La2MnO5 (P2_1/c, monoclinic) was studied in r2SCAN+U, where its elastic constant (C44) equals 85.6 GPa, its elastic constant (C55) equals 84.4 GPa, its elastic constant (C66) equals 64.7 GPa, its elastic constant (C15) equals -27.4 GPa, its elastic constant (C25) equals -2.6 GPa and its elastic constant (C35) equals -8.8 GPa.
Rb2LiAsO4 (Cmc2_1, orthorhombic) was studied in r2SCAN meta-GGA, where its elastic constant (C44) equals 11.0 GPa, its elastic constant (C55) equals 8.0 GPa and its elastic constant (C66) equals 8.1 GPa.
Ca2ScRh4Sb3 (P-4m2, tetragonal) was studied in r2SCAN meta-GGA, where its elastic constant (C11) equals 142 GPa, its elastic constant (C12) equals 79.9 GPa, its elastic constant (C13) equals 94.6 GPa, its elastic constant (C33) equals 176 GPa, its elastic constant (C44) equals 24.6 GPa and its elastic constant (C66) equals 54.2 GPa.
MnSe2O5 (C2/c) was studied in r2SCAN+U, where its elastic constant (C46) equals 4.7 GPa.
Within r2SCAN+rVV10, BaZnInBi2 (C2/m, monoclinic) (remark: elastically unstable) is found to have an elastic constant (C11) of 38.7 GPa, an elastic constant (C12) of 21.5 GPa, an elastic constant (C13) of 13.4 GPa, an elastic constant (C22) of 51.1 GPa, an elastic constant (C23) of 18.7 GPa and an elastic constant (C33) of 56.9 GPa.
Th2Hg (I4/mcm, tetragonal) was studied in r2SCAN meta-GGA, where its elastic constant (C11) equals 110 GPa, its elastic constant (C12) equals 63.5 GPa, its elastic constant (C13) equals 54.4 GPa, its elastic constant (C33) equals 107 GPa, its elastic constant (C44) equals 28.1 GPa and its elastic constant (C66) equals 27.3 GPa.
Ba2AuBi3 (Pmm2, orthorhombic) was studied in r2SCAN+rVV10, where its elastic constant (C44) equals 3.4 GPa, its elastic constant (C55) equals 9.3 GPa and its elastic constant (C66) equals 18.2 GPa.
Within r2SCAN meta-GGA, Cu2InS3 (Cc) is found to have an elastic constant (C11) of 121 GPa, an elastic constant (C12) of 59.6 GPa, an elastic constant (C13) of 53.9 GPa, an elastic constant (C22) of 120 GPa, an elastic constant (C23) of 55.6 GPa and an elastic constant (C33) of 126 GPa.
Ti3InCN (P-3m1, trigonal) was studied in r2SCAN meta-GGA, where its elastic constant (C11) equals 348 GPa, its elastic constant (C12) equals 80.3 GPa, its elastic constant (C13) equals 91.8 GPa, its elastic constant (C33) equals 297 GPa, its elastic constant (C44) equals 112 GPa and its elastic constant (C14) equals 3.5 GPa.
Within r2SCAN meta-GGA, Ba2Ca3Ag2 (C2/m, monoclinic) is found to have an elastic constant (C44) of 13.2 GPa, an elastic constant (C55) of 8.4 GPa, an elastic constant (C66) of 11.9 GPa, an elastic constant (C15) of 1.5 GPa, an elastic constant (C25) of -0.6 GPa and an elastic constant (C35) of -1.0 GPa.
Al3AsSe3 (Cm, monoclinic) was studied in r2SCAN+rVV10, where its elastic constant (C44) equals 34.4 GPa, its elastic constant (C55) equals 24.6 GPa, its elastic constant (C66) equals 18.4 GPa, its elastic constant (C15) equals -1.1 GPa, its elastic constant (C25) equals 5.3 GPa and its elastic constant (C35) equals -12.5 GPa.
Within r2SCAN meta-GGA, Y2Co2In (Immm, orthorhombic) is found to have an elastic constant (C44) of 26.5 GPa, an elastic constant (C55) of 47.7 GPa and an elastic constant (C66) of 53.4 GPa.
TlNbF6 (Fm-3m) was studied in r2SCAN meta-GGA, where its elastic constant (C11) equals 35.6 GPa, its elastic constant (C12) equals 4.6 GPa and its elastic constant (C44) equals 0.6 GPa.
Within r2SCAN+U+rVV10, MnSeO4·5H2O (P-1, triclinic) is found to have an elastic constant (C24) of 0.9 GPa, an elastic constant (C25) of -4.1 GPa, an elastic constant (C26) of -3.8 GPa, an elastic constant (C34) of -3.8 GPa, an elastic constant (C35) of -3.9 GPa and an elastic constant (C36) of -2.0 GPa.
Within r2SCAN meta-GGA, CaPd5As2 (Immm, orthorhombic) is found to have an elastic constant (C44) of 17.2 GPa, an elastic constant (C55) of 36.3 GPa and an elastic constant (C66) of 35.8 GPa.
Within r2SCAN+rVV10, MnSbSe4 (C2/m, monoclinic) is found to have an elastic constant (C11) of 34.8 GPa, an elastic constant (C12) of 15.6 GPa, an elastic constant (C13) of 21.3 GPa, an elastic constant (C22) of 105 GPa, an elastic constant (C23) of 28.4 GPa and an elastic constant (C33) of 104 GPa.